TiZn2Ge (space group P4/mmm) was studied in r²SCAN+SOC, where its density of states N(E) averaged over approximately E_F ± 0.2 eV equals 0.298 states/eV per atom and its average Fermi velocity equals 6.473 10⁵ m/s. La3ZnIn2 (space group P4/mmm) (+2.25% biaxial strain in the (001) plane, other dimensions held) was studied in r²SCAN+SOC, where its density of states N(E) averaged over approximately E_F ± 0.2 eV equals 0.842 states/eV per atom, its strain energy E_s equals 9.458 meV per atom and its mean in-plane normal stress in the tension-positive convention equals 2.165 GPa. W3V (space group P4/mmm) was studied in vdW-DF (remark: doubtful), where its density of states N(E) averaged over approximately E_F ± 0.2 eV equals 0.416 states/eV per atom. Within r²SCAN+SOC, Ta3W3N4 (space group P4mm) is found to have a density of states N(E) averaged over approximately E_F ± 0.2 eV of 0.276 states/eV per atom. MgSn4Se5 (space group R-3m) (+0.5% biaxial strain in the (0001) plane) was studied in GGA-PBEsol, where its density of states N(E) averaged over approximately E_F ± 0.2 eV equals 0.030 states/eV per atom, its strain energy E_s equals 0.268 meV per atom and its mean in-plane normal stress in the tension-positive convention equals 0.381 GPa. Within r²SCAN, RuNiAgAl2 (space group I4mm) (+2.25% biaxial strain in the (001) plane, other dimensions held) (remark: doubtful: the average over energy may be far from the value at the Fermi level itself, and can even change the other way) is found to have a density of states N(E) averaged over approximately E_F ± 0.2 eV of 0.387 states/eV per atom. Within rev-vdW-DF2, CaCuSi3 (space group I4mm) is found to have a density of states N(E) averaged over approximately E_F ± 0.2 eV of 0.203 states/eV per atom. RuCu8 (space group I4/mmm) (at 12 GPa) was studied in HSE, where its density of states N(E) averaged over approximately E_F ± 0.2 eV equals 0.378 states/eV per atom. Within GGA-PBEsol, Zr2ZnAl3 (space group R-3m) is found to have a density of states N(E) averaged over approximately E_F ± 0.2 eV of 0.500 states/eV per atom, a direction-averaged ω_p of 2.638 eV, a ħω_p,ab of 2.675 eV, a Drude ħω_p (c-axis component) of 2.563 eV, a directionally averaged resistivity–mean free path product of 23.68 10⁻¹⁶ Ω m² and a product of resistivity and electron mean free path in the ab plane of 23.07 10⁻¹⁶ Ω m². Within HISS, Co2Ge2Si (space group P-3m1) is found to have a density of states N(E) averaged over approximately E_F ± 0.2 eV of 0.220 states/eV per atom, a G_Hill of 34.74 GPa, a VRH-averaged elastic modulus E of 98.35 GPa, a second-order elastic constant C11 of 203.5 GPa, a second-order elastic constant C12 of 174.8 GPa and a second-order elastic constant C13 of 174.6 GPa. HfNbCS (space group P-6m2) was studied in r²SCAN, where its density of states N(E) averaged over approximately E_F ± 0.2 eV equals 0.324 states/eV per atom. Within SCAN, IrPdSi2 (space group Pmn21) is found to have a density of states N(E) averaged over approximately E_F ± 0.2 eV of 0.160 states/eV per atom.